Calculated properties

- β-Si3N4(0001) with 6.0 NH2 and 6.0 NH per nm², reaction N-H* + HfI4 → N-HfI3* + HI (first ligand exchange), 1.50 nm² cell: RPBE//r2SCAN+rVV10 (remark: r2SCAN+rVV10 missed its lab check on barriers; a lower path may exist) transition-state energy (relative to the separated reactants) 1.04 eV, reverse barrier (from an intermediate) 0.46 eV
- methylated a-SiO2 (SiOCH model) with 2.8 Si-CH3 and 1.4 OH per nm², reaction O-H* + Ru(tmm)(CO)3 → O-Ru(CO)3(tmm·H)* (Ru(tmm)(CO)3 = tricarbonyl(trimethylenemethane)ruthenium) at a full inhibitor layer of pivalic acid (bound by tBuCOOH + OH* → C5H9O2* + H2O; 0.7 per nm²), cell footprint 1.45 nm²: ωB97M-V//r2SCAN+rVV10 (remark: not checked against measurements; one patch of a glass that a learned potential made; the slab may have a lower form) transition-state energy (relative to the separated reactants) 1.07 eV, activation barrier (from the adsorbed state) 1.65 eV, shift of the transition-state energy by the inhibitor (inhibited less uninhibited surface, each at its best site) 0.44 eV, reaction energy (from the separated reactants to the adsorbed products) -0.24 eV
- a-HfO2 with a surface OH coverage of 6.7 per nm², reaction O-H* + Hf(MeCp)2Me2 → O-Hf(MeCp)2Me* + CH4 (Hf(MeCp)2Me2 = dimethylbis(methylcyclopentadienyl)hafnium) at a full inhibitor layer of (dimethylamino)trimethylsilane (bound by SiMe3(NMe2) + H* → SiC3H9* + C2H7N; 2.5 per nm²), cell footprint 1.19 nm²: optB88-vdW//r2SCAN+rVV10 (remark: not checked against measurements; a surface atom is drawn up, over an unknown barrier; an unconfirmed saddle; one patch of a glass that a learned potential made) transition-state energy (relative to the separated reactants) 1.23 eV, activation barrier (from the adsorbed state) 2.25 eV, shift of the transition-state energy by the inhibitor (inhibited less uninhibited surface, each at its best site) 1.82 eV
- clean TiN(100) surface, reaction [C5H7O2]* + Ru(chd)(CO)3 → [C5H7O2]Ru(chd)(CO)2* + CO (Ru(chd)(CO)3 = tricarbonyl(1,3-cyclohexadiene)ruthenium) at a full inhibitor layer of acetylacetone (enol) (bound by Hacac → C5H7O2* + ½ H2; 3.4 per nm²), cell footprint 1.78 nm²: rev-vdW-DF2//r2SCAN+rVV10 (remark: not checked against measurements; a structure isn't fully relaxed; from a constrained structure, not a true saddle) transition-state energy (relative to the separated reactants) 5.36 eV